formula & space group & system & theory & result \\
\hline
Ti2ZnN & P63/mmc & - & a learned potential, on slabs that it relaxed and DFT didn't & ⟨γ⟩_Wulff (MLIP-relaxed slabs, not DFT-relaxed) 2.26 J/m²; relative area of the predominant {hkl} family on the equilibrium crystal shape (ECS), from MLIP-optimized slabs without DFT reoptimization 42 %; flatness of the Wulff polyhedron based on surface slabs relaxed only with a machine-learned force field 1; equilibrium morphology elongation (slabs optimised with an ML potential, not with DFT) 1; equilibrium morphology sphericity (slabs optimised by ML potential, not by DFT) 0.95 \\
Cu$_{3}$ErCa$_{2}$ & No. 156 & face: (0 0 1) & a learned potential, on slabs that it relaxed and DFT didn't & ⟨γ⟩_Wulff (MLIP-relaxed slabs, not DFT-relaxed) 0.65 J/m²; relative area of the predominant {hkl} family on the equilibrium crystal shape (ECS), from MLIP-optimized slabs without DFT reoptimization 48 %; flatness of the Wulff polyhedron based on surface slabs relaxed only with a machine-learned force field 2.09; equilibrium morphology elongation (slabs optimised with an ML potential, not with DFT) 1; equilibrium morphology sphericity (slabs optimised by ML potential, not by DFT) 0.85; proportion of the equilibrium habit covered by {001} faces, based on MLP-relaxed slabs without DFT re-relaxation 48 % \\
ErBiO3 & Pnma & - & a learned potential, on slabs that it relaxed and DFT didn't & ⟨γ⟩_Wulff (MLIP-relaxed slabs, not DFT-relaxed) 0.73 J/m²; relative area of the predominant {hkl} family on the equilibrium crystal shape (ECS), from MLIP-optimized slabs without DFT reoptimization 42 %; flatness of the Wulff polyhedron based on surface slabs relaxed only with a machine-learned force field 1.84; equilibrium morphology elongation (slabs optimised with an ML potential, not with DFT) 1.2; equilibrium morphology sphericity (slabs optimised by ML potential, not by DFT) 0.85 \\
GaCuCa$_{2}$C$_{6}$ & No. 187 & - & a learned potential, on slabs that it relaxed and DFT didn't & ⟨γ⟩_Wulff (MLIP-relaxed slabs, not DFT-relaxed) 1.07 J/m²; relative area of the predominant {hkl} family on the equilibrium crystal shape (ECS), from MLIP-optimized slabs without DFT reoptimization 52 %; flatness of the Wulff polyhedron based on surface slabs relaxed only with a machine-learned force field 3.43; equilibrium morphology elongation (slabs optimised with an ML potential, not with DFT) 1; equilibrium morphology sphericity (slabs optimised by ML potential, not by DFT) 0.73 \\
EuCuSeF & P4/nmm & - & a learned potential, on slabs that it relaxed and DFT didn't & ⟨γ⟩_Wulff (MLIP-relaxed slabs, not DFT-relaxed) 0.63 J/m²; relative area of the predominant {hkl} family on the equilibrium crystal shape (ECS), from MLIP-optimized slabs without DFT reoptimization 86 %; flatness of the Wulff polyhedron based on surface slabs relaxed only with a machine-learned force field 1.2; equilibrium morphology elongation (slabs optimised with an ML potential, not with DFT) 1; equilibrium morphology sphericity (slabs optimised by ML potential, not by DFT) 0.88 \\
CuSbF$_{6}$ & No. 148 & - & a learned potential, on slabs that it relaxed and DFT didn't & ⟨γ⟩_Wulff (MLIP-relaxed slabs, not DFT-relaxed) 0.13 J/m²; relative area of the predominant {hkl} family on the equilibrium crystal shape (ECS), from MLIP-optimized slabs without DFT reoptimization 97 %; flatness of the Wulff polyhedron based on surface slabs relaxed only with a machine-learned force field 1; equilibrium morphology elongation (slabs optimised with an ML potential, not with DFT) 1.07; equilibrium morphology sphericity (slabs optimised by ML potential, not by DFT) 0.81 \\
Cu$_{2}$BaS$_{2}$ & No. 139 & - & a learned potential, on slabs that it relaxed and DFT didn't & ⟨γ⟩_Wulff (MLIP-relaxed slabs, not DFT-relaxed) 0.64 J/m²; relative area of the predominant {hkl} family on the equilibrium crystal shape (ECS), from MLIP-optimized slabs without DFT reoptimization 56 %; flatness of the Wulff polyhedron based on surface slabs relaxed only with a machine-learned force field 1.06; equilibrium morphology elongation (slabs optimised with an ML potential, not with DFT) 1; equilibrium morphology sphericity (slabs optimised by ML potential, not by DFT) 0.93 \\
GaLaSb$_{2}$ & No. 20 & - & a learned potential, on slabs that it relaxed and DFT didn't & ⟨γ⟩_Wulff (MLIP-relaxed slabs, not DFT-relaxed) 0.89 J/m²; relative area of the predominant {hkl} family on the equilibrium crystal shape (ECS), from MLIP-optimized slabs without DFT reoptimization 35 %; flatness of the Wulff polyhedron based on surface slabs relaxed only with a machine-learned force field 1.02; equilibrium morphology elongation (slabs optimised with an ML potential, not with DFT) 1.1; equilibrium morphology sphericity (slabs optimised by ML potential, not by DFT) 0.95 \\